Simulation summary

| crystal | symmetry | theory | energy relative to the composition-weighted average of CaCd₂Sb₂ and SrCd₂Sb₂ in their P3̄m1 forms [meV per atom] |
|---|---|---|---|
| Cd₄CaSrSb₄ | C2/m, no. 12 | PBEsol | 3.382 |